{"compound": "substitutional Cl at the O site in amorphous InGaZnO4 quenched at 3 K/ps", "system": "O site with Ga–O = 1.87 Å, Zn–O = 2.06 Å and In–O = 2.12 Å before defect formation", "method": "HSE06 hybrid DFT", "remark": "a learned potential made the glass; not checked against measurements; one site in one model", "reaction energy of filling the O vacancy (negative if favourable) (from ½Cl2, charge 0 when empty and +1 when filled, Fermi level at the conduction band minimum) [eV]": -2.34, "reaction energy of filling the O vacancy (negative if favourable) (from ½Cl2, charge +2 when empty and +1 when filled, Fermi level at the conduction band minimum) [eV]": -2.52}